Computed values

Task: estimate the LDA result for titanium niobium molybdenum selenide (Ti2NbMoSe8) in P1, #1.
Answer: average DOS within approximately ±0.4 eV of the Fermi level 0.550 states/eV per atom

Q: What does PBEsol give for O-site S (SO) (site 2 of 4) in barium manganese oxide (Ba2MnO3) in C2/c, #15 (1 of 12 replaced) (remark: not the ground state)?
A: The total spin magnetic moment of the cell is 20 μ_B and the maximum local spin moment is 3.813 μ_B.

Task: estimate the r2SCAN result for Al-site Sn (SnAl) in intermetallic SrPt3Al2 in P6/mmm, #191 (1 of 12 replaced).
Answer: unit cell dimension a 5.713 Å, lattice parameter c 3.927 Å, ⟨d⟩ from the doped site to its 6 NNs 2.672 Å and change in average atomic volume 1.365 %

Q: What does r2SCAN give for a neutral C interstitial in MnFe6CoB4 in Cmm2 (36-atom cell)?
A: The maximum atomic displacement in the host lattice is 0.371 Å.

Q: What does rev-vdW-DF2 give for K3F2Br (010) in Immm, #71 (13.1 Å slab)?
A: The electron affinity χ is 1.70 eV.

Task: estimate the r2SCAN result for Pt3S2Se2Te2 in P3m1.
Answer: average DOS within approximately ±0.4 eV of the Fermi level 0.306 states/eV per atom

Q: What does ωB97X give for Cu-site Au (AuCu) in stannite-type Cu2CdGeTe4 (doped with 10% gold)?
A: The calculated largest spacing between adjacent energy levels near the Fermi level is 4.843 eV and the calculated ε(lowest unoccupied) − ε(highest occupied) is 4.843 eV.

Task: estimate the r²SCAN+D3(BJ)-ATM result for the (010) surface of SrCa2Te3 in Immm (12.8 Å film).
Answer: calculated band-gap energy 2.16 eV

Q: What does PBEsol+SOC give for intermetallic ScPtSn in F-43m, #216?
A: The calculated band-gap energy is 0.00 eV.

Task: estimate the r²SCAN+rVV10 result for ordered Cu2Mo0.5W0.5Se4 in I-4m2, #119.
Answer: atomic volume 23.9 Å^3/atom

Q: What does HISS give for intermetallic Ca2RuZn3 in R-3m, #166?
A: The average DOS within approximately ±0.4 eV of the Fermi level is 0.373 states/eV per atom.

Task: estimate the LDA result for BiSbSi3S9 in P6_3, #173.
Answer: calculated band-gap energy 1.80 eV

Task: estimate the MS1 result for the (010) facet of sodium aluminum selenide (NaAlSe2) in C2/c, #15 (13.2 Å slab) (remark: doubtful: it includes the strain energy of another functional's geometry).
Answer: surface energy per unit area 0.12 J/m^2

Task: estimate the vdW-DF-cx result for MgGa2Se3Te in C2.
Answer: average electron effective mass 0.19 mₑ

Q: What does LDA give for a (110) film of NbWMo (about 8 Å thick ({10-10} on the underlying hexagonal axes), with Ta for the outermost W)?
A: The calculated band-gap energy is 0.00 eV.

Task: estimate the r2SCAN result for intermetallic Sc2RuIn (110) in P4/mmm, #123 (9.2 Å slab).
Answer: nearest-neighbor distance averaged over all atoms 2.797 Å, film thickness (nucleus to nucleus) 7.123 Å and minimum interatomic distance 2.620 Å